compound  symmetry  case  method  remark  result
tetragonal UCuC2  P4/nmm, tetragonal  -  PBEsol+SOC  -  density of electronic states g(E) within roughly 0.2 eV on either side of the Fermi level 1.075 states/eV per atom; highest spin magnetic moment among all atomic sites 0.635 μ_B; maximum magnitude of the site-projected orbital moment 0.749 μ_B
tetragonal Hf2RuRh(110) surface  P4/mmm, tetragonal  6.8 Å film  DFT (PBEsol)  -  density of electronic states g(E) within roughly 0.2 eV on either side of the Fermi level 0.589 states/eV per atom
monoclinic La3Co2Ge4  C2/m, monoclinic  -  BEEF-vdW  -  density of electronic states g(E) within roughly 0.2 eV on either side of the Fermi level 0.593 states/eV per atom
BaIn  Cmcm  (010) surface, 6.2 Å film  DFT (PBEsol)  doubtful  density of electronic states g(E) within roughly 0.2 eV on either side of the Fermi level 0.589 states/eV per atom
rhombohedral Pt3Te8(0001) surface  R-3, rhombohedral  7.2 Å film  r2SCAN meta-GGA  -  density of electronic states g(E) within roughly 0.2 eV on either side of the Fermi level 0.393 states/eV per atom
rhombohedral PtPd2Te6  R-3, rhombohedral  -  HSE06 hybrid DFT  -  density of electronic states g(E) within roughly 0.2 eV on either side of the Fermi level 0.410 states/eV per atom
CaScZnGa  -  (110) film, about 7 Å thick  HSE06 hybrid DFT  -  density of electronic states g(E) within roughly 0.2 eV on either side of the Fermi level 0.454 states/eV per atom
tetragonal YFeSi(100) surface  P4/nmm, tetragonal  6.0 Å film  BEEF-vdW  -  density of electronic states g(E) within roughly 0.2 eV on either side of the Fermi level 0.873 states/eV per atom; spin polarization near the Fermi level -24.18 %; highest spin magnetic moment among all atomic sites 1.456 μ_B
NbMoSe4  C2/m  sheet, 1 layer  r2SCAN meta-GGA  -  density of electronic states g(E) within roughly 0.2 eV on either side of the Fermi level 0.549 states/eV per atom
monoclinic CoCuAl(100) surface  P2_1/m, monoclinic  15.4 Å film  DFT (PBEsol)  -  density of electronic states g(E) within roughly 0.2 eV on either side of the Fermi level 0.854 states/eV per atom; spin polarization near the Fermi level -51.43 %; highest spin magnetic moment among all atomic sites 1.367 μ_B
monoclinic IrNi3B2(001) surface  C2/m, monoclinic  12.0 Å film  r2SCAN meta-GGA  -  density of electronic states g(E) within roughly 0.2 eV on either side of the Fermi level 0.549 states/eV per atom
cubic ZrCuGa(110) surface  F-43m, cubic  12.5 Å film  r²SCAN+rVV10  -  density of electronic states g(E) within roughly 0.2 eV on either side of the Fermi level 0.402 states/eV per atom
orthorhombic ScIrGa(100) surface  Pnma, orthorhombic  6.3 Å film  optB86b-vdW  -  density of electronic states g(E) within roughly 0.2 eV on either side of the Fermi level 0.642 states/eV per atom
hexagonal LaAuGe(11-20) surface  P-6m2, hexagonal  11.0 Å film  r²SCAN+SOC  -  density of electronic states g(E) within roughly 0.2 eV on either side of the Fermi level 0.547 states/eV per atom
Zr5Ga3  -  (101) film, about 7 Å thick, with Si for the outermost Ga  N12  -  density of electronic states g(E) within roughly 0.2 eV on either side of the Fermi level 1.168 states/eV per atom
hexagonal CaPd2Sn(10-10) surface  P6_3/mmc, hexagonal  7.9 Å film  vdW-DF-C09  -  density of electronic states g(E) within roughly 0.2 eV on either side of the Fermi level 0.442 states/eV per atom
tetragonal Hf5TiRh4  P4/mmm, tetragonal  -  HSE06 hybrid DFT  -  density of electronic states g(E) within roughly 0.2 eV on either side of the Fermi level 0.602 states/eV per atom
W4Mo  I4/m  (100) surface, 10.6 Å film  DFT (PBEsol)  -  density of electronic states g(E) within roughly 0.2 eV on either side of the Fermi level 0.735 states/eV per atom
trigonal In2GaP2As(11-20) surface  P-3m1, trigonal  9.5 Å film  AM05  -  density of electronic states g(E) within roughly 0.2 eV on either side of the Fermi level 0.348 states/eV per atom
orthorhombic HfPd8Al2(001) surface  Immm, orthorhombic  12.2 Å film  MS-B86bl  -  density of electronic states g(E) within roughly 0.2 eV on either side of the Fermi level 0.329 states/eV per atom
orthorhombic BaGa2Si2(110) surface  Cmcm, orthorhombic  11.9 Å film  DFT-LDA  doubtful  density of electronic states g(E) within roughly 0.2 eV on either side of the Fermi level 0.316 states/eV per atom
trigonal NbSn2S6  P-31m, trigonal  sheet, 3 layers  r2SCAN meta-GGA  -  density of electronic states g(E) within roughly 0.2 eV on either side of the Fermi level 0.211 states/eV per atom
CuGaAl  P4/nmm  (100) surface, 16.3 Å film  DFT (PBEsol)  -  density of electronic states g(E) within roughly 0.2 eV on either side of the Fermi level 0.344 states/eV per atom
tetragonal Sc3Ir2Zn  P4/mmm, tetragonal  -  HSE12  doubtful  density of electronic states g(E) within roughly 0.2 eV on either side of the Fermi level 0.200 states/eV per atom